Computed values

At the transition-state theory with Eckart tunneling on PBE0-D3(BJ)//ωB97X-D3(BJ) level, the gas-phase ligand exchange MoH(O)2I + SiH4 → MoH2(O)2 + SiH3I (remark: not checked against measurements) shows a log10 of the rate constant in cm³ molecule⁻¹ s⁻¹ (100 °C, high-pressure limit) of -23.4, a log10 of the rate constant in cm³ molecule⁻¹ s⁻¹ (200 °C, high-pressure limit) of -21.3, a log10 of the rate constant in cm³ molecule⁻¹ s⁻¹ (300 °C, high-pressure limit) of -19.8 and a log10 of the rate constant in cm³ molecule⁻¹ s⁻¹ (400 °C, high-pressure limit) of -18.8. At the PBEsol level, indium and lanthanum co-doped zinc blende AlN, 16.7 at.% In and 16.7 at.% La on the cation sublattice (stress-free, one quasi-random Al32In8La8N48 cell) (remark: not checked against measurements) shows a lattice constant a of 4.657 Å. At the RPBE ΔSCF on r2SCAN+rVV10 geometries level, a surface Ta atom (bonded to 5 N, and to N of the adsorbate; 0.6 Å below the adsorbate-free surface's top heavy atom; one of 2 alike) beside intact adsorbed SiH2(NEt2)2 on bare cubic TaN(100), distorted (coverage 0.65 per nm²) (remark: its lab check passed, but had no case like this; the thin slab distorts; the surface is metastable, as it has a lower form; the slab is probably too thin, so it may be 0.4 eV off; its calibration, in a metal, may not carry over) shows a core-level Ta 4f7/2 binding energy (from the Fermi level, calibrated to one measured line) of 23.70 eV. According to r2SCAN on HSE06 geometries, interstitial iridium in 4H-SiC (4H polytype, charge +2, spin 1/2, about Cs symmetry, nucleus: C with 4 Si at 1.86 to 2.04 Å and 1 Ir at 2.22 Å, 2.22 Å from the atom with the most spin) (remark: this charge is never the stable one; sensitive to the k-mesh) has a net spin on the atom (in its Voronoi cell) of 0.062 electrons.